Calculated properties

| Crystal | Space group | Functional | Computed band gap E_g [eV] |
|---|---|---|---|
| antimony(III) oxyfluoride | Pbcm | HSE06 | 4.62 |
| BaGa2As2 | P21/c | HSE06 | 1.68 |
| KPt2Al2 | I4/mmm | r2SCAN+rVV10 | 0.00 |
| CsNa2HSe2 | I4mm | r2SCAN | 2.84 |